{"compound": "InGaZnO4 (amorphous, quench rate = 270 K/ps)", "system": "O atom (bonded to 2 Ga and 1 Zn at 1.83 to 1.92 Å), quenched sample no. 3, free of defects", "method": "HSE06 on r2SCAN geometries", "remark": "such values missed their lab check; a learned potential made the glass", "quadrupole coupling C_Q of ¹⁷O [MHz]": 5.76}
{"compound": "a-Ga-Zn-O (cation ratio Ga:Zn = 1:2)", "system": "O atom (neighbours Ga at 1.81 Å (which has 4 O), Zn at 1.93 Å (4 O), Zn at 1.95 Å (4 O); 3.37 Å from the defect) at an O vacancy holding one H (charge -1; as H on metal; the missing O was bonded to 2 Ga and 1 Zn; nearest metals Zn at 1.6 Å, Ga at 1.8 Å, Zn at 3.0 Å, Ga at 3.2 Å and Zn at 3.3 Å)", "method": "HSE06 on r2SCAN geometries", "remark": "such values missed their lab check; a learned potential made the glass; metals trap two of the electrons, and in HSE06 such forms are almost never as stable as charge +1", "quadrupole coupling C_Q of ¹⁷O [MHz]": 5.90, "field-gradient asymmetry η": 0.26}
{"compound": "amorphous In-Ga-Zn oxide (In:Ga:Zn = 1:1:2)", "system": "O atom (bonded to 2 In and 2 Zn; 2.63 Å from the defect) at an O vacancy (charge 0; the missing O was bonded to 2 Ga and 1 Zn; nearest metals Ga at 1.4 Å, Ga at 1.4 Å, Zn at 2.1 Å, In at 3.1 Å and Zn at 3.2 Å)", "method": "r2SCAN", "remark": "such values missed their lab check; a learned potential made the glass", "quadrupole coupling C_Q of ¹⁷O [MHz]": 1.96, "field-gradient asymmetry η": 0.58}